binary-encounter-Bethe (BEB) theory on Hartree-Fock orbitals with an ωB97M-V threshold gives gaseous Ir(O2CH) (name: (formato)iridium) (remark: not checked against measurements; Hartree-Fock's electronic state may differ from DFT's; a ground state's spin is unsure) a total electron impact ionisation cross-section at 70 eV of 10.8 Å², a total electron impact ionisation cross-section at 100 eV of 10.8 Å², a total electron impact ionisation cross-section at 200 eV of 9.01 Å², a total electron impact ionisation cross-section at 500 eV of 5.54 Å² and a total electron impact ionisation cross-section at 1000 eV of 3.42 Å². transition-state theory on RPBE//r2SCAN+rVV10 predicts that the etch step (*O)3Si(CH3) + HCl(g) → (*O)3SiCl + CH4(g) (HCl replacing CH3) on amorphous SiO₂ with a surface Si-CH₃ density of 4.1 nm⁻² (Si site with initial Si-O bond lengths of 1.61, 1.64 and 1.66 Å and Si-C of 1.84 Å, cleavage of the 1.84 Å bond, 1.45 nm² surface cell) (remark: r2SCAN+rVV10 missed its lab check on barriers; may include the release of crowding strain; one patch of a glass that a learned potential made; one site of one small amorphous model) has a base-10 logarithm of the reaction rate in s⁻¹ per unoccupied site, starting from the gaseous reactant at 1 Torr and 25 °C of -34.2, a base-10 logarithm of the reaction rate in s⁻¹ per unoccupied site, starting from the gaseous reactant at 1 Torr and 250 °C of -18.4 and a base-10 logarithm of the reaction rate in s⁻¹ per unoccupied site, starting from the gaseous reactant at 1 Torr and 600 °C of -9.9. transition-state theory on r2SCAN+rVV10 gives bis(cyclopentadienyl)cobalt adsorbed on a full inhibitor layer of acetylacetone (enol) (bound by Hacac → C5H7O2* + ½ H2; 2.7 per nm²) on bare copper(111) (1.48 nm² surface unit cell, gas-phase pressure of 10 Pa) (remark: not checked against measurements; the inhibitors move aside, over an unknown barrier; with estimated vibrations) a log10 θ_eq of the intact molecule at 250 °C, neglecting reactions of -6.4. HSE06 at r2SCAN's lattice gives substitutional C complexed with substitutional Ga (C_{Si}–Ga_{Si}) in Si (charge -1, C3v symmetry, local vibrational mode: the 2nd highest of 2) a harmonic wavenumber for a supercell of 64 lattice sites with single-k-point sampling of 558 cm^-1. transition-state theory on optB88-vdW//r2SCAN+rVV10 predicts that the reaction N-H* + MoF6 → N-MoF5* + HF on a-Si₃N₄ with an areal density of 4.3 per nm² for NH₂ and 4.3 per nm² for NH (1.16 nm² surface unit cell, gas-phase pressure of 10 Pa) (remark: r2SCAN+rVV10 missed its lab check on sticking probabilities; a lower path may exist; its edge-sharing tetrahedra may be unusually reactive; one patch of a glass that a learned potential made; the slab has a lower form) has an Arrhenius activation energy at 250 °C, relative to the adsorbed state of 0.52 eV, a log10 of the first-order rate constant for reaction of the adsorbed species, in s⁻¹, at 250 °C of 7.1, a lg(k_rev/s⁻¹), T = 250 °C of 9.0 and a decadic logarithm of the reaction probability per incident molecule at 250 °C of -0.9. scalar-relativistic CCSD(T) gives a single gas-phase pair of neutral P and Ge atoms (lowest electronic state found, head-on collision, vs. center-of-mass energy) (remark: not checked against measurements) a minimum internuclear distance at a collision energy of 1 eV of 1.626 Å, a minimum internuclear distance at a collision energy of 3 eV of 1.558 Å, a minimum internuclear distance at a collision energy of 10 eV of 1.413 Å, a minimum internuclear distance at a collision energy of 30 eV of 1.206 Å, a minimum internuclear distance at a collision energy of 100 eV of 0.928 Å and a minimum internuclear distance at a collision energy of 300 eV of 0.702 Å. r2SCAN ΔSCF on r2SCAN+rVV10 geometries gives an O atom (bonded to H, and to 3 Al of the surface) of intact adsorbed OH on clean (111) surface of aluminum (adsorption density 0.91 nm⁻²) (remark: its lab check passed, but had no case like this) an O 1s binding energy (referenced to the Fermi level, calibrated to one measured line) of 533.18 eV. LDA on r2SCAN+rVV10 geometries gives a short-circuited Ir(001)/KNbO₃(001)/Ir(001) capacitor with a tetragonal P4mm film (17 cation planes thick, ending in KO, fcc Ir strained to fit the film, abrupt single-domain model) (remark: the same calculation in r2SCAN+rVV10 missed its lab check; carriers spilled into the film in r2SCAN+rVV10, so barriers and fields reflect a pinned band edge, not the interface; includes any change in the interface's bonding) a change in electron Schottky barrier height on polarization reversal (P away from minus toward the electrode) of 0.46 eV.